DFT results

## the aqueous oxidation of the Si-Si bond of SiF3-SiH2PH2 (a cluster model of phosphorus-doped silicon) by H2O2, 3 further explicit waters, etchant at 1 mol/L, multistep oxidation
ωB97M-V/SMD//B3LYP-D4 results
remark: this method missed its lab check; in ωB97M-V/SMD it lies below a neighboring minimum, so is no barrier from that side
relative Gibbs energy of TS2 (hydrogen transfer, 25 °C, separated reactants as zero): 31.3 kJ mol⁻¹

## aqueous-phase B–N bond cleavage of B(NH2)2–NHB(NH2)2 by molecular H3PO4 (cluster model of boron nitride), explicit solvation by 3 further H2O, 1 mol dm⁻³ etchant, by an associative mechanism
LC-ωPBE-D3(BJ)/SMD//B3LYP-D4 results
remark: this method missed its lab check
Int3 adduct free energy vs. free reactants (25 °C): -44.7 kJ mol⁻¹
ΔG(isolated reactants → B–N cleavage TS4) at 25 °C: -6.0 kJ mol⁻¹
ΔG_PC relative to isolated reactants (T = 25 °C): -106.8 kJ mol⁻¹

## unmodified ZrO2(001) in the monoclinic phase, ordered monolayer of the sulfonic acid C10H5F17O3S (R-SO3H → RSO3* + H*, R = 1H,1H,2H,2H-perfluorodecyl, H* on a surface anion), surface density 3.73 molecules per nm², 1 in each cell
BEEF-vdW on rev-vdW-DF2 geometries results
remark: this kind of calculation missed its lab check; such changes were mostly too negative; the surface may rebuild to a lower form
ΔΦ (vacuum level shift, no band bending): 0.88 eV

## amorphous In-Ga-O with In:Ga = 1:2, O atom (bonded to 1 In and 3 Ga; 3.56 Å from the defect) at an O vacancy holding one H (charge -1; as H on metal; the missing O was bonded to 3 In and 1 Ga; nearest metals Ga at 1.8 Å, In at 2.2 Å, In at 2.4 Å, In at 2.7 Å and Ga at 2.8 Å)
r2SCAN results
remark: such values missed their lab check; a learned potential made the glass; metals trap two of the electrons, and in HSE06 such forms are almost never as stable as charge +1; includes a lasting rearrangement of the glass
¹⁷O C_Q: -3.11 MHz
η_Q: 0.18